First-principles data

- HgMnPoO₆ [P312]: r2SCAN meta-GGA conduction-band density-of-states effective mass 0.34 m_0, conduction band effective density of states N_c at 300 K 4.9e+18 per cm³, energy of the next same-spin conduction band above the lowest conduction band 1.17 eV, m_h* 1.6 m_0, density of states effective mass of holes 2.5 m_0, effective density of states for holes at T = 300 K 9.8e+19 per cm³
- LiMgCoF₆ [P4₂nm]: r2SCAN+U conduction-band density-of-states effective mass 30 m_0, conduction band effective density of states N_c at 300 K 4.2e+21 per cm³, energy of the next same-spin conduction band above the lowest conduction band 0.00 eV, m_h* 31 m_0, density of states effective mass of holes 17 m_0, effective density of states for holes at T = 300 K 1.8e+21 per cm³
- C₁₂H₁₂CuN₈ [P-1]: r2SCAN+rVV10 conduction-band density-of-states effective mass 9.7 m_0, conduction band effective density of states N_c at 300 K 7.6e+20 per cm³, energy of the next same-spin conduction band above the lowest conduction band 0.00 eV, exchange splitting between the conduction band minima of the two spin channels 0.34 eV, m_h* 12 m_0, density of states effective mass of holes 10 m_0
- NaCl-type BaO: r2SCAN+rVV10 conduction-band density-of-states effective mass 1.2 m_0, conduction band effective density of states N_c at 300 K 3.2e+19 per cm³, gap to the next-higher conduction band 4.25 eV, m_h* 1.0 m_0, density of states effective mass of holes 3.7 m_0, effective density of states for holes at T = 300 K 1.8e+20 per cm³